perovskite AlTi3C, neutral point defect O_i, supercell of 40 atoms by LAK => N(E) within ~0.4 eV of E_F 0.582 states/eV per atom
AlMg4Sb (R-3m) by DFT-PBEsol (remark: doubtful) => N(E) within ~0.4 eV of E_F 0.221 states/eV per atom